{"formula": "O3PtSr", "sg": "P63/mmc", "xc": "WC", "hole effective mass (harmonic mean over directions) [mₑ]": 1.715}
{"formula": "C2H6Se6", "sg": "P21/c", "case": "-0.5% [010] uniaxial strain", "xc": "HSE06+D3", "remark": "doubtful", "hole effective mass (harmonic mean over directions) [mₑ]": 3.030}
{"formula": "MgSSe2Zn2", "sg": "Cmc21", "xc": "PBEsol", "hole effective mass (harmonic mean over directions) [mₑ]": 0.394}
{"formula": "ordered Ba0.5Sr0.5PbZnN2", "sg": "Amm2", "xc": "TM", "hole effective mass (harmonic mean over directions) [mₑ]": 0.278}